According to TASK, H interstitial near the interface of SiO$_2$ on the (0001) and (000-1) faces of 4H-SiC, model 3 (5.0 Å into the amorphous SiO2 from interface 1, the Si face, (0001), of 4H-SiC against SiO2, bonded to 1 O at charge +1, bonded to 1 Si at charge -1) (remark: one site in one model; the same calculation in HSE06 missed its lab check) has an E$_t$ − E$_v$ (+1/-1), 4H-SiC of 1.64 eV.